Computed values

1. FeCo4Ni2 in R3m, -1.5% biaxial strain in the (0001) plane: MEAM (force field) strain energy 6.319 meV/atom, mean in-plane stress (negative in compression) -6.284 GPa
2. FePd4Ni4 in C2/m, +2% biaxial strain in the (100) plane: EAM (force field) strain energy 7.741 meV/atom, mean in-plane stress (negative in compression) 4.711 GPa
3. monoclinic Ag1 Au1 K2 P2 Rb2 in Pm, no. 6, under biaxial strain of +0.75% in the (010) plane: r2SCAN strain energy 0.458 meV/atom, mean in-plane stress (negative in compression) 0.345 GPa
4. tetragonal Pd6 Sb1 Y1 in P4/mmm, no. 123, uniaxial [001] strain of -2.4%: PET-MAD-S 1.6 (machine-learned potential) strain energy 3.202 meV/atom, axial stress under uniaxial loading (tensile positive) -2.538 GPa
5. ZrCo5 in F-43m, -1.2% uniaxial strain along [111]: SevenNet-l3i5 (machine-learned potential) strain energy 1.021 meV/atom, axial stress under uniaxial loading (tensile positive) -2.163 GPa
6. pyrite-type PtN₂, under biaxial strain of +1.6% in the (001) plane: PET-MAD-S 1.6 (machine-learned potential) strain energy 10.57 meV/atom, mean in-plane stress (negative in compression) 10.95 GPa
7. Ga3AlP2As2 in Fmm2, +0.5% biaxial strain in the (100) plane: r2SCAN strain energy 0.541 meV/atom, mean in-plane stress (negative in compression) 0.888 GPa
8. kyanite (Al2SiO5) in P-1, +3% uniaxial strain along [010]: rigid-ion Morse (force field) strain energy 7.381 meV/atom, axial stress under uniaxial loading (tensile positive) 8.551 GPa
9. trigonal Co1 Ru7 W2 in P3m1, no. 156, sheared by +4.5% between the [11̄00] and [0001] axes: r2SCAN (remark: doubtful) strain energy 11.44 meV/atom, shear stress τ 5.772 GPa
10. tetragonal Nb4 Rh5 V1 in P4/mmm, no. 123, under biaxial strain of +1.5% in the (001) plane: PET-OMat-S (machine-learned potential) strain energy 5.298 meV/atom, mean in-plane stress (negative in compression) 3.651 GPa
11. tetragonal Ir3 Si1 in I4/mcm, no. 140, under biaxial strain of -3% in the (110) plane: PET-MAD-S 1.6 (machine-learned potential) strain energy 43.30 meV/atom, mean in-plane stress (negative in compression) -17.34 GPa
12. tetragonal As4 Ga1 In3 in I4/mmm, no. 139, under biaxial strain of +1.6% in the (001) plane: PET-OMat-S (machine-learned potential) strain energy 4.431 meV/atom, mean in-plane stress (negative in compression) 1.903 GPa
13. InGa3Sb2As2 in P3m1, +2.4% uniaxial strain along [1-100]: PET-MAD-S 1.6 (machine-learned potential) strain energy 3.698 meV/atom, axial stress under uniaxial loading (tensile positive) 1.792 GPa
14. monoclinic Mo7 W5 in P2/m, no. 10, under biaxial strain of +1% in the (001) plane: PBEsol strain energy 4.299 meV/atom, mean in-plane stress (negative in compression) 4.811 GPa
15. C16H10HgN4S4 in C2, -2.4% biaxial strain in the (001) plane: rVV10 strain energy 1.146 meV/atom, mean in-plane stress (negative in compression) -0.753 GPa
16. AlB2-type TaB2 in P6/mmm, +1.5% biaxial strain in the (10-10) plane: MACE-MPA-0 (machine-learned potential) strain energy 6.669 meV/atom, mean in-plane stress (negative in compression) 7.450 GPa
17. Ni4Co2AuIn3 in Pm, +1.5% biaxial strain in the (001) plane, other dimensions held: HSE06 (remark: doubtful) strain energy 4.967 meV/atom, mean in-plane stress (negative in compression) 3.032 GPa
18. CrFePt6 in P4/mmm, +1.6% biaxial strain in the (110) plane: MACE-MPA-0 (machine-learned potential) strain energy 6.965 meV/atom, mean in-plane stress (negative in compression) 4.430 GPa
19. Zr5TaRu8Ga2 in P2/m, +0.8% biaxial strain in the (100) plane: SevenNet-l3i5 (machine-learned potential) strain energy 1.103 meV/atom, mean in-plane stress (negative in compression) 1.464 GPa
20. tetragonal Co2 Fe3 Mn3 Ni2 in P4mm, no. 99, under biaxial strain of -1.5% in the (001) plane: SevenNet-l3i5 (machine-learned potential) strain energy 3.019 meV/atom, mean in-plane stress (negative in compression) -3.687 GPa
21. tetragonal Ag5 Cl4 F1 in I4/mmm, no. 139, under biaxial strain of +1.2% in the (001) plane: GFN1-xTB (tight binding) strain energy 1.720 meV/atom, mean in-plane stress (negative in compression) 1.010 GPa
22. Ga3AlPAs3 in Pmm2, +3% uniaxial strain along [100], other dimensions held: PBEsol strain energy 8.089 meV/atom, axial stress under uniaxial loading (tensile positive) 3.946 GPa
23. BaAl2ZrO6 in P21/c, +2.4% biaxial strain in the (001) plane: rigid-ion Morse (force field) strain energy 7.678 meV/atom, mean in-plane stress (negative in compression) 3.823 GPa
24. tetragonal Ag2 Au2 Ga1 in P4/mbm, no. 127, uniaxial [110] strain of -2%: r2SCAN (remark: doubtful) strain energy 1.502 meV/atom